formula	case	theory	lowest of the three H normal-mode frequencies in a rigid host [cm⁻¹]	H vibrational frequency (second highest of three modes, frozen lattice) [cm⁻¹]	H local vibrational mode (LVM) frequency, highest of three, host frozen [cm⁻¹]
subsurface interstitial H under the stepped Rh(211) surface	the most weakly bound atom of an adsorbed layer of 9.9 H atoms/nm² (7 per cell), with the others left on the surface, most stable site 2.15 to 4.3 Å deep	rev-vdW-DF2	570	585	642